{"formula": "hexagonal La2O3", "case": "Y_La-Sr_La pair, charge 0, spin 1/2, about C1 symmetry, nucleus: La with 7 O at 2.36 to 2.73 Å, 2.66 Å from the atom with the most spin", "xc": "DD-PBE0 on HSE06 geometries", "remark": "a lower, rearranged state exists; the isotropic part lacks core polarization", "A_iso(¹³⁹La) [MHz]": -14.6, "lanthanum-139 axial hyperfine parameter b (with A∥ = a + 2b) [MHz]": -1.02}